Calculated properties

## gaseous P(CF3), name: (trifluoromethyl)phosphorus
ωB97X-D3(BJ) results
E_ZPE: 0.385 eV
min. harmonic vib. freq.: 261 cm-1
ω_max (harmonic): 1182 cm-1

## SnCl3(NH2) → SnCl3 + NH2 (gas phase)
CCSD(T)//ωB97X-D3(BJ) results
remark: not checked against measurements
bond dissociation energy at 0 K: 3.11 eV

## gas-phase dissociative electron attachment e⁻ + c-C5F10 → C5F9 (SMILES F[C]1C(F)(F)C(F)(F)C(F)(F)C1(F)F) + F⁻, parent molecule: decafluorocyclopentane
B2GP-PLYP-D3(BJ)//ωB97X-D3(BJ) results
remark: not checked against measurements
thermochemical reaction threshold ΔE(0 K): 1.32 eV

## Ru(0001) surface with a 1/4 ML p(2×2) oxygen adlayer in hcp hollow sites, Cl atom (bonded to Zr) of intact adsorbed ZrCl4, coverage 0.99 per nm²
r2SCAN on r2SCAN+rVV10 geometries results
ground-state partial charge on Cl from Bader analysis: -0.60 e
Bader charge on Cl in the core-hole state, including the charge of the hole: 0.03 e
adsorbate Bader electron gain in the core-hole state (overstates charge transfer): 0.71

## Pt2LuSi2 (I4/mmm), r2SCAN structure
LAK + Boltzmann transport with a constant mean free path results
remark: not checked against measurements
transverse ordinary magnetoresistance Δρ/ρ0 (three-axis mean, B × mean free path = 100 T·nm): 0.88 %
transverse ordinary magnetoresistance Δρ/ρ0 (three-axis mean, B × mean free path = 1000 T·nm): 32 %
orbital Δρ∥/ρ0 averaged over three axes at Bℓ = 100 T·nm: 0.33 %
orbital Δρ∥/ρ0 averaged over three axes at Bℓ = 1000 T·nm: 11 %

## melt-quenched amorphous InGaZnO4 (quench rate 3 K/ps), O atom (bonded to 2 In, 1 Ga and 1 Zn; 3.77 Å from the defect) at an O vacancy (charge +2; the missing O was bonded to 3 In; nearest metals In at 2.2 Å, In at 2.3 Å, In at 2.4 Å, Zn at 2.8 Å and Ga at 3.4 Å)
HSE06 on r2SCAN geometries results
remark: such values missed their lab check; a learned potential made the glass; includes a lasting rearrangement of the glass
¹⁷O quadrupole coupling C_Q (eQV_zz/h): -2.99 MHz

## polar orthorhombic (Pca21) Hf0.5Zr0.5O2 with Ti on 6.25% of the cation sites, (111) film at +3% biaxial strain, one quasi-random Hf15Zr15Ti2O64 cell
r2SCAN+rVV10 results
effective coordination number of titanium: 5.5
average first-shell bond length of Ti: 1.975 Å
effective coordination number of hafnium: 6.3
average first-shell bond length of Hf: 2.125 Å
effective coordination number of zirconium: 6.4
average first-shell bond length of Zr: 2.145 Å

## rhodium atom replacing molybdenum in a free-standing 2H-MoSe2 monolayer
rev-vdW-DF2 results
remark: such values missed their lab check
(2+/+) charge transition level above the VBM: -0.36 eV
(2+/+) charge transition level below the CBM: 1.85 eV
defect level ε(+2/+1) with respect to the vacuum level: -5.89 eV
(+/0) charge transition level above the VBM: 0.34 eV
(+/0) charge transition level below the CBM: 1.15 eV
defect level ε(+1/0) with respect to the vacuum level: -5.19 eV

## silicon, substitutional Te dopant, charge +1, spin 1/2, about Td symmetry, nucleus: Si with 3 Si at 2.34 Å and 1 Te at 2.65 Å, with the most spin, mean of 4 alike
DFT-HSE06 results
remark: probably depends on the cell's size; sensitive to the k-mesh; the isotropic part lacks core polarization
weakest principal silicon-29 hyperfine coupling: -0.71 MHz
intermediate-magnitude principal value of the ²⁹Si hyperfine tensor: -0.71 MHz
²⁹Si HF tensor principal value Aii (largest in magnitude): -29.0 MHz

## N-doped GaAs (F-43m, 6.9×10²⁰ cm⁻³, 3.12% of As sites substituted), periodic array of neutral dopants, at the undoped r2SCAN lattice, no spin-orbit coupling
TASK on r2SCAN geometries results
remark: not checked against measurements
M_rms·V_cell for dopant scattering of electrons (q = 0.96 Å⁻¹, states 0.42 eV from Ec): 310 eV Å³

## OH-terminated α-cristobalite SiO2(101) bearing 4.9 single Si–OH groups per square nanometer, C atom (in C12H15HfS; bonded to 3 H and C; one of 2 alike) of the adsorbed product of the step O-Hf(MeCp)2(OMe)* + H2S → O-Hf(MeCp)2(SH)* + MeOH (earlier: Hf(MeCp)2Me(OMe) binds at O-H and loses Me as CH4), coverage 0.61 per nm²
r2SCAN on r2SCAN+rVV10 geometries results
remark: the product may have lower forms
ground-state partial charge on C from Bader analysis: 0.04 e
Bader charge on C in the core-hole state, including the charge of the hole: -1.15 e
adsorbate Bader electron gain in the core-hole state (overstates charge transfer): 0.05
initial-state C 1s CLS range over like atoms (max − min): 0.18 eV

## reactant complex of the gas-phase abstraction Ir(MeCp)(cod) + OH → Ir(cyclo[CH2CH2CHCHCH2CHCHCH])(MeCp) + H2O, doublet; cod: 1,5-cyclooctadiene
PW6B95-D3(BJ)//ωB97X-D3(BJ) results
remark: not checked against measurements
298 K enthalpy referenced to the isolated reactants: -63.2 kJ/mol